Calculated properties

Task: estimate the DD-r2SCAN result for titanium at the silicon position adjacent to magnesium at the silicon position (TiSi–MgSi) in 4H-SiC (hk configuration on Si sites, total magnetic moment 3 μ_B for q = +1 and 2 μ_B for q = 0) (remark: the spin is unsure; the pair isn't bound at some charges; such values missed their lab check).
Answer: FWHM at 0 K of the luminescence from electron capture by a centre of charge +1 0.30 eV

Task: estimate the DFT (r2SCAN) result for Lu on Hf's site next to a vacancy of O in monoclinic HfO2 (space group P21/c) (on the O site with 3 Hf neighbours at a mean 2.08 Å, net spin 0 μB at charge +1 and 1 μB at charge 0, in a metastable form at charge 0) (remark: the host also self-traps holes; such values missed their lab check).
Answer: emission FWHM at 0 K for hole capture in charge state 0 0.50 eV

Q: What does DFT (r2SCAN) give for Na on Al's site in wurtzite AlN (space group P63mc) (net spin 2 μB at charge 0 and 1 μB at charge -1, in a metastable form at charge -1) (remark: such values missed their lab check)?
A: The FWHM at 0 K of the luminescence from electron capture by a centre of charge 0 is 0.41 eV and the emission FWHM at 0 K for hole capture in charge state -1 is 0.40 eV.

Q: What does DFT (r2SCAN) give for zirconium at the yttrium position (ZrY) in cubic Y₂O₃ (6-fold O-coordinated Y site, mean distance 2.28 Å, total magnetic moment 1 μB for q = 0 and 0 μB for q = -1, metastable configuration for q = -1) (remark: the host also self-traps holes; such values missed their lab check)?
A: The emission FWHM at 0 K for hole capture in charge state -1 is 0.49 eV.

Q: What does DFT (r2SCAN) give for a substitutional tellurium dopant adjacent to a substitutional aluminum dopant (TeSi–AlSi) in diamond cubic Si (space group Fd3̄m) (μ_tot(q = +1) = 0 μB, μ_tot(q = 0) = 1 μB) (remark: depends on the cell's size; such values missed their lab check)?
A: The emission FWHM at 0 K for hole capture in charge state 0 is 0.05 eV.

Task: estimate the hybrid DFT (HSE06) result for gold at the aluminum position (AuAl) in α-Al₂O₃ (μ_tot(q = 0) = 2 μB, μ_tot(q = -1) = 1 μB) (remark: such values missed their lab check).
Answer: emission FWHM at 0 K for hole capture in charge state -1 0.62 eV

Task: estimate the DD-r2SCAN result for hydrogen at an interstitial site adjacent to tungsten at the hafnium position (Hᵢ–W_Hf) in ordered Hf₀.₅Zr₀.₅O₂ (space group Pc) (net magnetization 2 μB (q = +1), 1 μB (q = 0), metastable geometry for q = +1) (remark: a lower electronic state was found; one vibration describes it poorly; the host also self-traps holes; such values missed their lab check).
Answer: emission FWHM at 0 K for hole capture in charge state 0 0.57 eV

Task: estimate the HISS result for a vacant nitrogen site adjacent to titanium at the silicon position (VN–TiSi) in β-Si₃N₄ (space group P6₃/m) (3-fold Si-coordinated N site, mean distance 1.73 Å, total magnetic moment 0 μB for q = -1 and 1 μB for q = -2, metastable configuration for q = -2) (remark: such values missed their lab check).
Answer: FWHM at 0 K of the luminescence from electron capture by a centre of charge -1 0.56 eV and emission FWHM at 0 K for hole capture in charge state -2 0.55 eV

Task: estimate the DFT (r2SCAN) result for carbon at the lanthanum position (CLa) in hexagonal La₂O₃ (net magnetization 0 μB (q = -1), 1 μB (q = -2), metastable geometry for q = -1) (remark: it has rearranged away from the named sites; one charge is never the lowest (negative U); the same atoms are lower as another defect; the host also self-traps holes; such values missed their lab check).
Answer: emission FWHM at 0 K for hole capture in charge state -2 0.52 eV

Q: What does hybrid DFT (HSE06) give for nitrogen at an interstitial site (Nᵢ) in monoclinic ZrO₂ (μ_tot(q = +2) = 1 μB, μ_tot(q = +1) = 0 μB) (remark: such values missed their lab check)?
A: The FWHM at 0 K of the luminescence from electron capture by a centre of charge +2 is 0.46 eV.